CsCu₃SSe (Cm, No. 8) by HSE06 hybrid DFT => computed band gap 2.86 eV
K3Na2I5 (Immm) by HSE12s => mean electron effective mass 0.32 m_e